First-principles data

[HISS] HfTaCN (space group Pmma), fixed HfZrCN cell: average DOS within approximately ±0.2 eV of the Fermi level = 0.161 states/eV per atom
[PBEsol] MgCuGa (space group I4mm) (remark: without LO-TO splitting): highest Γ-point phonon frequency = 260 cm-1